1. Tl2RuCl2Br4 (C2/m), (001) surface, 5.8 Å film: PBEsol E_surf 0.07 J/m²
2. YAgS2 (100) (P2/m, no. 10), 19.4 Å film: HSE06 E_surf 0.32 J/m²
3. Ga2Al2NP3 (010) (Cm, no. 8), 9.1 Å film: LDA (remark: doubtful: it includes the strain energy of another functional's geometry) E_surf 0.88 J/m²
4. Mo8Ru (110) (I4/mmm, no. 139), 6.6 Å film: r2SCAN+SOC (remark: doubtful: it includes the strain energy of another functional's geometry) E_surf 3.16 J/m²
5. MgAgZn2 (100) (I-4m2, no. 119), 4.1 Å film: PBEsol E_surf 0.93 J/m²
6. Y3Se2 (10-11) (R-3c, no. 167), 8.5 Å film: PBEsol E_surf 0.96 J/m²
7. MgSc2Fe (110) (P4/mmm, no. 123), 4.4 Å film: MS1 (remark: doubtful: it includes the strain energy of another functional's geometry) E_surf 1.34 J/m²
8. Ag2CuIn4 (110) (C2/m, no. 12), 8.1 Å film: BEEF-vdW (remark: doubtful: it includes the strain energy of another functional's geometry) E_surf 0.62 J/m²
9. ordered Ga0.2Al0.8As0.4Sb0.6 (010) (Cm, no. 8), 8.4 Å film: MACE-MPA-0 (machine-learned potential) E_surf 0.51 J/m²
10. tungsten tetraboride (10-10) (P63/mmc, no. 194), 5.1 Å film: PBEsol E_surf 3.00 J/m²
11. Y4NbN5 (110) (I4, no. 79), 15.8 Å film: PET-OMat-S (machine-learned potential) E_surf 1.38 J/m²
12. Al4Si (001) (I4/m, no. 87), 14.1 Å film: r²SCAN E_surf 0.94 J/m²
13. GaSb (I-4m2), (100) surface, 13.6 Å film: r2SCAN+rVV10 (remark: doubtful: it includes the strain energy of another functional's geometry) E_surf 0.60 J/m²
14. VCr2Mn3 (P4/mmm), (101) surface, 8.0 Å film: r²SCAN E_surf 3.61 J/m²
15. WPt3Cu2 (110) (P4/mmm, no. 123), 5.9 Å film: r²SCAN E_surf 2.34 J/m²
16. Mg3Sc4Hf (110) (P4/mmm, no. 123), 11.4 Å film: r2SCAN+SOC (remark: doubtful: it includes the strain energy of another functional's geometry) E_surf 1.24 J/m²